Compound  Space group  Case  Theory  Heat of solution of Ti on Pd's site [eV]  Heat of solution of Ti on Pd's site at saturation [eV]  Change of volume by one atom of Ti on Pd's site [Å³]
PdNiSi$_{2}$  #11  Ti in dilute solid solution  DFT-r2SCAN  -0.07  1.61  3.3